| crystal | symmetry | system | functional | remark | result |
|---|---|---|---|---|---|
| MgZnO2 | I41/amd | (001) surface, 4.3 Å film | GGA-PBEsol | - | surface energy 0.85 J/m² |
| 2H-niobium diselenide | - | neutral Se vacancy defect, Nb-rich case, periodic cell with 24 atoms | PBE+D3(BJ) | - | formation energy 1.33 eV |
| β-NaFeO2-type magnesium silicon nitride | - | substitutional Sb on the Si site, 1-in-8 replacement | GGA-PBEsol | - | substitution energy 6.26 eV |
| Ti4PtAl7 | Pmmm | neutral Al vacancy (site 3 of 5), 24-atom cell | GGA-PBE | - | density of states within about 0.4 eV of the Fermi level 0.664 states/eV per atom |
| SnSeS | Imma | - | PBE+D3(BJ) | - | bulk modulus 38 GPa |
| Ca₄BiAs | I4mm | substitutional Si on the As site, 1-in-5 replacement | GGA-PBEsol | - | substitution energy 1.70 eV |
| TiSi | Cmmm | (100) surface, 5.4 Å film | GGA-PBEsol | doubtful | density of states within about 0.2 eV of the Fermi level 0.913 states/eV per atom |
| GeSi₁₁ | Cm | neutral Si vacancy defect (site 9 of 11), 36 atoms per supercell | GGA-PBE | doubtful | net spin moment of the cell 0.500 μB; largest spin moment on one atom 0.282 μB |
| calcium digermanide (CaGe₂) | P-3m1 | (11-20) surface plane, 10.1 Å thick film | rev-vdW-DF2 | doubtful: it includes the strain energy of another functional's geometry | surface energy 0.85 J/m² |
| ZrTi₄N₅ | R-3m | substitutional B on the N site (site 1 of 3), B doping level: 20% | LDA (VWN) | - | density of states within about 0.4 eV of the Fermi level 0.375 states/eV per atom |
| Te₅Se | C2 | - | LDA | - | energy of mixing from Se and Te in the P3121 structure 5.056 meV/atom |
| LaB6 | Pm-3m | Zr substituting for La, 1 in 4 | LDA | - | density of states within about 0.4 eV of the Fermi level 0.151 states/eV per atom |